[DFT-HSE06] tetragonal radium cobalt oxide (Ra3CoO5) (space group I4/mcm): calculated bandgap energy = 2.0 eV
[DFT-HSE06] orthorhombic CsK2BS3 (space group Pmmn): calculated bandgap energy = 3.5 eV
[DFT-HSE06] monoclinic VSbO2 (space group C2/m): calculated bandgap energy = 0.0 eV
[DFT-r2SCAN] K2IrBr2F4 (space group C2/m): calculated bandgap energy = 0.5 eV
[DFT-r2SCAN] orthorhombic Mg14HfAl intermetallic (space group Amm2): calculated bandgap energy = 0.0 eV
[DFT-HSE06] triclinic MgCd3(SeO3)4 (space group P-1): calculated bandgap energy = 5.3 eV
[DFT-HSE06] hexagonal lanthanum gold silicide (La2Au6Si3) (space group P-62m): calculated bandgap energy = 0.0 eV
[DFT-HSE06] orthorhombic barium cobalt tantalum oxide (Ba2CoTaO6) (space group Immm): calculated bandgap energy = 2.4 eV
[DFT-r2SCAN] orthorhombic CrNi14Rh intermetallic (space group Amm2): calculated bandgap energy = 0.0 eV
[DFT-HSE06] cubic rubidium protactinium uranium sulfide (Rb4PaU3S12) (space group Im-3m): calculated bandgap energy = 1.6 eV
[DFT-HSE06] PbMnI4 (space group C2/m): calculated bandgap energy = 3.2 eV
[DFT-HSE06] monoclinic sodium yttrium silver selenide (Na2Y3AgSe6) (space group C2/m): calculated bandgap energy = 2.6 eV
[DFT-HSE06] orthorhombic calcium cadmium oxide (Ca2CdO3) (space group Immm): calculated bandgap energy = 3.6 eV
[DFT-r2SCAN] tetragonal zirconium indium nitride (Zr4In2N) (space group I4_1/amd): calculated bandgap energy = 0.0 eV
[DFT-r2SCAN] tetragonal Hf3ZrFe4 intermetallic (space group P4/mmm): calculated bandgap energy = 0.0 eV
[DFT-HSE06] K2BiNpS4 (space group P2/m): calculated bandgap energy = 1.7 eV
[DFT-r2SCAN] rhombohedral lead cadmium fluoride (Pb4CdF10) (space group R-3m): calculated bandgap energy = 4.2 eV
[DFT-r2SCAN] monoclinic V2W3Al intermetallic (space group C2/m): calculated bandgap energy = 0.0 eV
[DFT-HSE06] rhombohedral magnesium tin telluride (MgSnTe2) (space group R-3m): calculated bandgap energy = 0.0 eV
[DFT-HSE06] orthorhombic barium silver copper sulfide (BaAgCuS2) (space group Cmme): calculated bandgap energy = 2.1 eV
[GW (G0W0 from r²SCAN)] tetragonal Sr3SiO5 (space group I4/mcm): calculated bandgap energy = 6.5 eV
[DFT-HSE06] Ba2GaUO6 (space group Fm-3m): calculated bandgap energy = 4.0 eV
[DFT-HSE06] orthorhombic Li2NiO2: calculated bandgap energy = 3.8 eV
[DFT-HSE06] half-Heusler TbNiSb (remark: 4f levels left out): calculated bandgap energy = 0.5 eV